DFT results

1. Ta$_{4}$Cr$_{7}$Mo (C222$_{1}$), middle pair: r²SCAN shortest distance between the two Mo atoms 4.264 Å